Crystal  System  Theory  Remark  Gibbs energy barrier at 80 °C (largest rise from the reactants or any minimum reached first) [kJ/mol]  Log10 of the Eyring rate per bond in s⁻¹ (80 °C, in pure water)  Gibbs energy barrier at 160 °C (largest rise from the reactants or any minimum reached first) [kJ/mol]  Log10 of the Eyring rate per bond in s⁻¹ (160 °C, in pure water)
Si-N bond breaking by H2O (aqueous, Si3N4 cluster model Si(NH2)2(OH)-NHSiH3)  6 further explicit waters, in pure water, associative path  ωB97M-V/SMD//B3LYP-D4  this method missed its lab check; the change with temperature is unreliable; ωB97M-V's Si-N barriers are far below those from measured etch rates  62.3  3.6  79.7  3.3